We ran TASK on AgRu5Y6 [Immm] and found that its average DOS within approximately ±0.4 eV of the Fermi level is 0.524 states/eV per atom.
When neutral v_{Mg} (4-fold site) in Al4Ga4Mg5 [P-1] (cell size N_atoms = 26) is calculated with PBEsol, the average DOS within approximately ±0.4 eV of the Fermi level is 0.437 states/eV per atom.
We ran WC on Hf_{Ti} (8-fold site) in Mn5Si3-type Ti5Si3 (1 out of 30) and found that its average DOS within approximately ±0.4 eV of the Fermi level is 0.717 states/eV per atom.
When ScMnFe2C [P4/mmm] is calculated with HSE12, the average DOS within approximately ±0.4 eV of the Fermi level is 0.291 states/eV per atom, the spin polarisation in the vicinity of the Fermi level is -34.29 % and the largest on-site spin moment is 3.297 μ_B.
When neutral v_{B} in Co3SrB2 [P6/mmm] (cell size N_atoms = 36) is calculated with SG4, the average DOS within approximately ±0.4 eV of the Fermi level is 0.705 states/eV per atom.
When neutral v_{Zn} (next to 8 Ag and 6 Zn) in Zn4Ag3Rh [P4/mmm] (cell size N_atoms = 32) is calculated with r²SCAN, the average DOS within approximately ±0.4 eV of the Fermi level is 0.258 states/eV per atom.
When ordered Ta0.5Nb0.5Sn2 [I4/mcm] is calculated with LDA, the average DOS within approximately ±0.4 eV of the Fermi level is 0.599 states/eV per atom.
We ran r²SCAN on Mn_{Fe} in Al9Fe2Ba [P6/mmm] (1 out of 4) and found that its average DOS within approximately ±0.4 eV of the Fermi level is 0.399 states/eV per atom, its spin polarisation in the vicinity of the Fermi level is -38.48 %, its net μ_spin per cell is 4.351 μ_B and its largest on-site spin moment is 2.268 μ_B.
We ran LDA on neutral Si_{Au} in AuSrSi [P63/mmc] (cell size N_atoms = 24) (remark: doubtful) and found that its average DOS within approximately ±0.4 eV of the Fermi level is 0.443 states/eV per atom.
We ran PBEsol on Cu2Ir4Zr3Hf3 [C2/m] (remark: doubtful: it relaxed to a cell whose proportions differ from the given one's by over 8%) and found that its average DOS within approximately ±0.4 eV of the Fermi level is 0.653 states/eV per atom and its E_mix (ref. Zr3Ir2Cu and Hf3Ir2Cu, both Cmmm) is 1.159 meV atom⁻¹.
When Ru substituting for Ir in IrGe4 [P3121] (1 in 6) is calculated with r²SCAN, the average DOS within approximately ±0.4 eV of the Fermi level is 0.233 states/eV per atom.
When Pb_{Al} (next to 5 Al, 4 Co and 1 Sc) in Al8Co4Sc [Immm] (1 out of 16) is calculated with HSE06, the average DOS within approximately ±0.4 eV of the Fermi level is 0.373 states/eV per atom.
We ran r²SCAN+SOC on neutral v_{Sc} (site 3 of 3) in ordered ScSe0.8S0.2 [Immm] (cell size N_atoms = 30) and found that its average DOS within approximately ±0.4 eV of the Fermi level is 0.556 states/eV per atom.
When neutral Rh_{P} (next to 3 Hf and 6 Rh) in RhHfP [P31m] (cell size N_atoms = 27) is calculated with HSE06, the average DOS within approximately ±0.4 eV of the Fermi level is 0.394 states/eV per atom.
When Mg_{Ti} in Zn6AgTi [P4/mmm] (1 out of 4) is calculated with r²SCAN, the average DOS within approximately ±0.4 eV of the Fermi level is 0.337 states/eV per atom.
When Zr3ZnO [Cmcm] is calculated with HSE06, the average DOS within approximately ±0.4 eV of the Fermi level is 0.455 states/eV per atom.
We ran r²SCAN on Rh5VMg2B2 [P4/mbm] and found that its average DOS within approximately ±0.4 eV of the Fermi level is 0.333 states/eV per atom, its spin polarisation in the vicinity of the Fermi level is 31.23 % and its largest on-site spin moment is 0.695 μ_B.
When Cu16AgLi [C2/m] is calculated with HSE06, the average DOS within approximately ±0.4 eV of the Fermi level is 0.227 states/eV per atom and the E_mix (ref. LiCu8 and AgCu8, both I4/mmm) is 0.917 meV atom⁻¹.
When Zr6MgN [P-1] is calculated with SOGGA, the average DOS within approximately ±0.4 eV of the Fermi level is 0.988 states/eV per atom.
We ran r²SCAN on neutral v_{Hf} (site 1 of 2) in Hf3YN4 [P63/mmc] (cell size N_atoms = 48) and found that its average DOS within approximately ±0.4 eV of the Fermi level is 0.239 states/eV per atom.
When Sn_{In} in InPt6W [P4/mmm] (1 out of 4) is calculated with HSE06, the average DOS within approximately ±0.4 eV of the Fermi level is 0.509 states/eV per atom.
When Ni_{Ge} in tetragonal MoGe2 (1 out of 18) is calculated with PBEsol, the average DOS within approximately ±0.4 eV of the Fermi level is 0.420 states/eV per atom.
We ran rVV10 on Cl_{O} in CoSr2O2Br2 [I4/mmm] (1 out of 10) and found that its average DOS within approximately ±0.4 eV of the Fermi level is 0.328 states/eV per atom, its spin polarisation in the vicinity of the Fermi level is -73.92 %, its net μ_spin per cell is 11.36 μ_B and its largest on-site spin moment is 2.010 μ_B.
We ran HSE06 on CaPtAl [Pnma] and found that its average DOS within approximately ±0.4 eV of the Fermi level is 0.409 states/eV per atom.
We ran r²SCAN+rVV10 on Co2WNb3 [P4/mmm] and found that its average DOS within approximately ±0.4 eV of the Fermi level is 0.613 states/eV per atom, its spin polarisation in the vicinity of the Fermi level is 34.18 % and its largest on-site spin moment is 1.675 μ_B.
When neutral v_{Ni} in NiCoFe5Mn [Immm] (cell size N_atoms = 32) is calculated with optPBE-vdW, the average DOS within approximately ±0.4 eV of the Fermi level is 1.143 states/eV per atom, the spin polarisation in the vicinity of the Fermi level is -2.88 %, the net μ_spin per cell is 66.76 μ_B and the largest on-site spin moment is 2.555 μ_B.
When neutral Sc_{Ir} in NiIrTiSc [F-43m] (cell size N_atoms = 32) is calculated with PBEsol, the average DOS within approximately ±0.4 eV of the Fermi level is 0.959 states/eV per atom.
We ran r²SCAN+SOC on neutral B_{i} in Ru2SrP2 [I4/mmm] (cell size N_atoms = 25) and found that its average DOS within approximately ±0.4 eV of the Fermi level is 0.328 states/eV per atom.
When Ir3Ca5O12 [P-62m] is calculated with r²SCAN-L, the average DOS within approximately ±0.4 eV of the Fermi level is 0.528 states/eV per atom.
When P_{As} in Cu3AsS2Se2 [C2] (1 out of 4) is calculated with r²SCAN, the average DOS within approximately ±0.4 eV of the Fermi level is 0.214 states/eV per atom.
When Si_{Ga} in Ga2AuPt [P-3m1] (doped with 16.7% silicon) is calculated with r²SCAN+SOC, the average DOS within approximately ±0.4 eV of the Fermi level is 0.384 states/eV per atom.
We ran r²SCAN on neutral v_{Ba} in CuBa2O2F2 [I4/mmm] (cell size N_atoms = 35) and found that its average DOS within approximately ±0.4 eV of the Fermi level is 0.221 states/eV per atom.